First-principles data

Formula	Space group	System	Method	Result
M'-YTaO4	-	+4.5% shear strain between [010] and [100]	r2SCAN meta-GGA	lowest q = 0 optical phonon frequency ν_opt (minus sign if imaginary) 115.7 1/cm
GaAl6Sb7	I-4m2, no. 119	-	PET-OMat-S (machine-learned potential)	lowest q = 0 optical phonon frequency ν_opt (minus sign if imaginary) 38.82 1/cm; Tr(κ_L)/3 at 300 K 25.35 W m-1 K-1; κ_ph(300 K) perpendicular to the c axis 28.73 W m-1 K-1; orientation-averaged phonon thermal conductivity at 300 K for isotopically pure material 25.74 W m-1 K-1
FeC4O4	Ibam, no. 72	on the lattice of RuC4O4	r2SCAN+rVV10	lowest q = 0 optical phonon frequency ν_opt (minus sign if imaginary) 29.21 1/cm
ordered Mg0.25Cd0.5Zn0.25O	Pmm2, no. 25	-	PET-MAD-S 1.6+D3(BJ) (machine-learned potential)	lowest q = 0 optical phonon frequency ν_opt (minus sign if imaginary) 58.17 1/cm; Tr(κ_L)/3 at 300 K 17.19 W m-1 K-1; orientation-averaged phonon thermal conductivity at 300 K for isotopically pure material 18.13 W m-1 K-1
InGa3Te3Se	P3m1	-	r2SCAN+D3(BJ)	lowest q = 0 optical phonon frequency ν_opt (minus sign if imaginary) 16.47 1/cm
YLuAl2O6	R-3	-	SevenNet-l3i5 (machine-learned potential)	lowest q = 0 optical phonon frequency ν_opt (minus sign if imaginary) 87.91 1/cm
RhGeO4	Cmmm	-	r2SCAN meta-GGA	lowest q = 0 optical phonon frequency ν_opt (minus sign if imaginary) 135.2 1/cm
ordered K0.5Rb1.5PdH2	Amm2, no. 38	-1.6% uniaxial strain along [010]	HSE06 hybrid DFT	lowest q = 0 optical phonon frequency ν_opt (minus sign if imaginary) 43.15 1/cm